Calculated properties

HSE06 predicts that Pb<sub>2</sub>BrF<sub>3</sub> (Pmn2<sub>1</sub>, no. 31) has a calculated lowest direct bandgap of 4.39 eV.
HSE06 gives GeNb<sub>2</sub>Te<sub>4</sub> (P2<sub>1</sub>/c, no. 14) a calculated lowest direct bandgap of 0.51 eV.
r²SCAN+U gives CoMn2MoO6 (R3) a calculated lowest direct bandgap of 1.32 eV.
r²SCAN+rVV10 gives LiHoS<sub>2</sub> (R-3m, no. 166) (remark: 4f levels left out) a calculated lowest direct bandgap of 3.35 eV.
HSE06+D3 predicts that NbI<sub>2</sub>Br<sub>3</sub> (Pmmn, no. 59) has a calculated lowest direct bandgap of 2.39 eV, a density of 4.25 g/cm3 and an energy relative to competing phases of 78 meV/atom.
r²SCAN+U predicts that mullite-type PrMn<sub>2</sub>O<sub>5</sub> (remark: 4f levels left out) has a calculated lowest direct bandgap of 1.70 eV.
HSE06 predicts that Li<sub>2</sub>Mn<sub>4</sub>Se<sub>5</sub> (I-4, no. 82) has a calculated lowest direct bandgap of 3.26 eV.
HSE06+D3 gives γ-PdCl2 (P21/c) a calculated lowest direct bandgap of 2.50 eV, a density of 4.56 g/cm3 and an energy relative to competing phases of -210 meV/atom. Experiment gives PdCl2 (phase not stated) a density of 4 g/cm³ (291 K).
HSE06 predicts that Cs<sub>2</sub>AgTaS<sub>4</sub> (F222, no. 22) has a calculated lowest direct bandgap of 3.51 eV.
r²SCAN0 predicts that ordered Cs<sub>0.5</sub>K<sub>0.5</sub>Cl (Fm-3m, no. 225) has a calculated lowest direct bandgap of 7.54 eV, a density of 3.18 g/cm3 and an energy relative to competing phases of 63 meV/atom.
HSE06 gives Zn<sub>2</sub>SnS<sub>4</sub> (Imma, no. 74) a calculated lowest direct bandgap of 1.39 eV.
HSE06 gives TlHgF3 (R3c) a calculated lowest direct bandgap of 3.87 eV, a density of 8.26 g/cm3 and an energy relative to competing phases of 25 meV/atom.